Task: estimate the r²SCAN result for rhombohedral Ni3ScO6 (R-3) (remark: the magnetic order is undecided).
Answer: maximum magnetic moment on an individual atom 0.85 μ_B, spontaneous magnetization 0.00 T and energy advantage of parallel spin alignment over the best alternative arrangement 0.0 meV per magnetic atom

Task: estimate the r²SCAN+rVV10 result for hexagonal Ti3S4F (P6_3/mmc).
Answer: average volume per atom 18.0 Å³/atom

Task: estimate the r²SCAN result for Fe3Co4Ga (Im-3m).
Answer: maximum magnetic moment on an individual atom 3.05 μ_B, spontaneous magnetization 1.89 T, unsigned degree of spin polarisation at E_F 64 % and energy advantage of parallel spin alignment over the best alternative arrangement 199 meV per magnetic atom

Q: What does r²SCAN give for La6O8(O2) (C2/m)?
A: The mass per unit volume is 6.32 g/cm³, the energy above the convex hull of competing phases is 23 meV per atom and the cohesive energy (E_coh) is 6.71 eV/atom.

Task: estimate the r²SCAN+rVV10 result for monoclinic Te2Se2O3 (C2).
Answer: calculated E_g 0.91 eV

Task: estimate the r²SCAN+U result for YNiNbO5 (P-1).
Answer: maximum magnetic moment on an individual atom 1.65 μ_B, spontaneous magnetization 0.00 T and energy advantage of parallel spin alignment over the best alternative arrangement -59 meV per magnetic atom

As measured, Li3BP2O8 (P-1) has a density of 2.637 g/cm³ (triclinic, X-ray density).
Task: estimate the r²SCAN result for triclinic Li3BP2O8 (P-1).
Answer: mass per unit volume 2.64 g/cm³, energy above the convex hull of competing phases 12 meV per atom and cohesive energy (E_coh) 5.42 eV/atom

Q: What does r²SCAN+rVV10 give for triclinic SbICl2 (P-1)?
A: The mass per unit volume is 3.81 g/cm³, the energy above the convex hull of competing phases is 34 meV per atom and the cohesive energy (E_coh) is 2.54 eV/atom.

Q: What does r²SCAN give for rhombohedral Na2Hg3Ge2 (R-3m)?
A: The magnetization M is 0.00 μ_B/atom.

Q: What does r²SCAN give for tetragonal TaV4CoGa4 (P4/m)?
A: The average volume per atom is 14.2 Å³/atom.

Q: What does r²SCAN+U+rVV10 give for monoclinic Fe2OCl4 (C2/m)?
A: The bulk modulus B_0 is 24 GPa.

Q: What does HSE06 give for monoclinic B5C2 (P2_1/c)?
A: The calculated E_g (direct) is 4.17 eV.